## Cs2Ni3Se4 in Fmmm
r²SCAN+rVV10 results
volumetric mass density: 5.37 g/cm³
decomposition energy (negative if stable): -57 meV atom⁻¹
atomisation energy per atom: 3.79 eV/atom